{"formula": "ordered NaTa0.5Nb0.5O3", "sg": "P4/m", "xc": "DFT (PBE)", "remark": "doubtful: the cell and its end members may not have kept one structure", "NaTaO3–NaNbO3 mixing energy (P4/mbm endmembers as reference) [meV per atom]": 0.922}